Computed values

Formula, Symmetry, Case, Functional, Remark, "Direct NMP electron capture cross section, 300 K, charge state 0 [cm²]", "Direct NMP electron capture cross section, 150 K, charge state 0 [cm²]", "Direct NMP electron capture cross section, 450 K, charge state 0 [cm²]", "Cn (300 K, direct multiphonon capture, defect charge q = 0 before capture) [cm³/s]", "Eσ for electron capture near 300 K, initial charge state q = 0 [eV]"
monoclinic HfO2, P21/c, "interstitial Ag (Ag_{i}), net spin 1 μB at charge 0 and 0 μB at charge -1", HSE06 + one-dimensional multiphonon theory, "one charge is never the lowest (negative U); one vibration describes it poorly; near or past the s-wave limit, so it only shows fast capture; such values missed their lab check badly, and real capture can be far faster", 4.6e-13, 6.8e-13, 3.6e-13, 4.3e-06, -0.02